{"formula": "SnPtS2Te2", "sg": "Pm", "xc": "MACE-MPA-0+D3(BJ) (machine-learned potential)", "Hill shear modulus [GPa]": 21.02, "Hill Young's modulus EH [GPa]": 56.01, "Poisson's ratio from the Hill-averaged bulk and shear moduli": 0.332}